First-principles data

[r²SCAN+rVV10] Si(OEt)4 adsorbed on GaN(0001), with NH2 on three in four of the top Ga atoms and NH3 on the rest, associative (non-dissociative) adsorption at 0.95 nm⁻² (remark: the slab has an unscreened polarization field): shortest adsorbate-surface O(ads)···H(surf) contact (non-bonded) = 2.51 angstrom